HSE06 at r2SCAN's lattice run on Si, Si_i, defect charge -1, point group C2v finished: length of the defect's shortest silicon–silicon bond in a supercell of 64 sites with one k-point = 2.266 angstrom
r2SCAN+rVV10 run on (100) surface of Si0.5Ge0.5 with each dimer capped by OH at silicon and H at germanium, the groups alternating sides along the row, surface Si atom (bonded to 2 Si and Ge, and to O of the adsorbate; 2.5 Å below the adsorbate-free surface's top heavy atom) beside reacted O3 (split into 3 × O (on Si)), θ = 0.82 nm⁻² (remark: one random arrangement of the alloy; other products may be lower) finished: d(Si–Si) = 2.33 angstrom, d(Si–Ge) = 2.36 angstrom, Si–O bond length to the adsorbate = 1.63 angstrom